Simulation summary

HSE12s run on Pb₂TiNbO₆ [P4/mmm, #123], ruthenium incorporated on the titanium sublattice, site fraction 1/4 finished: density of states within about 0.4 eV of the Fermi level = 0.131 states/eV per atom
BEEF-vdW run on Mn₂Ge [P6₃/mmc, #194], antimony incorporated on the germanium sublattice, site fraction 1/12 finished: density of states within about 0.4 eV of the Fermi level = 0.914 states/eV per atom, spin polarisation near the Fermi level = -12.10 %, net spin moment of the cell = 50.79 μB, largest spin moment on one atom = 2.404 μB